Calculations on a P_In⁰ center (next to 2 P and 2 Sb) in Ga₈In₂P₅Sb₅ [Cm, #8] (supercell size: 40 atoms, reference: pure elements) with MACE-MPA-0 (machine-learned potential) yield an E_form of 1.29 eV. With HSE, we obtain for MgPt5Ag2 [I4/mmm] a theoretical band gap of 0.00 eV. With r²SCAN, we obtain for a v_V⁰ center in Nb-V-W compound NbVW [Imma, #74] (36-site supercell) a mean outward NN displacement Δr around the defect of -0.106 Å and a maximum host-atom displacement of 0.118 Å. Calculations on the (112̄0) SnTi₄N₂O surface [P6̄m2, #187] (thickness t = 6.1 Å) with GGA-PBEsol yield an average DOS within approximately ±0.2 eV of the Fermi level of 0.730 states/eV per atom. Calculations on a Pd_Sb⁰ center in PdTi₈Si₂Sb₄ [C2, #5] (supercell size: 30 atoms, reference: pure elements) with r²SCAN yield an E_form of 1.56 eV. With GGA-PBEsol, we obtain for Pd3Te [I-4] (remark: without LO-TO splitting) a maximum zone-center phonon frequency (no LO-TO splitting) of 195 1/cm. Calculations on a Sb_Au center in L12-ordered CuAu₃ (1 of 24 replaced) with r²SCAN (remark: doubtful) yield an average DOS within approximately ±0.4 eV of the Fermi level of 0.308 states/eV per atom. Calculations on Hf3Se4Te2 [C2/m] with HSE06+D3 yield a theoretical lowest direct band-gap energy E_dir of 0.858 eV. With r2SCAN+SOC, we obtain for a Cᵢ⁰ center in Lu-Pt-Al compound LuPtAl [Pnma, #62] (supercell size: 24 atoms, reference: pure elements) (remark: doubtful: it includes the strain energy of another functional's geometry) an E_form of 1.45 eV. With PBEsol+D3(BJ), we obtain for a neutral Li vacancy in LiF [Fm-3m] (32-atom cell) a total spin moment ms of the cell of 0.999 Bohr magnetons and a maximum spin magnetic moment on a single atom of 0.072 Bohr magnetons. With GGA-PBEsol, we obtain for sodium lithium titanium fluoride (NaLiTiF₆) [P312, #149] a compression modulus of 53 GPa. Calculations on the (100) trirutile NiSb₂O₆ surface (thickness t = 4.7 Å) with r²SCAN yield an ionization potential of 7.44 eV. Calculations on I substituting for Se in La3Se4 [I-43d] (1 in 16) with PET-OMat-S (machine-learned potential) yield a ΔE_sub of 1.68 eV. Calculations on the Sr-Pd-Ag compound SrPd₃Ag₂ [P6/mmm, #191] with GGA-PBEsol yield a mean atomic volume of 19.0 Å3/atom. Calculations on Zn₄BeS₃Te₂ [R3m, #160] with GGA-PBEsol yield a wavenumber of the lowest-lying optical phonon at the Brillouin zone centre (negative if imaginary) of 33.05 1/cm. With LDA, we obtain for ordered WS₁.₅Te₀.₅ [C2/m, #12] a mean atomic volume of 18.8 Å3/atom.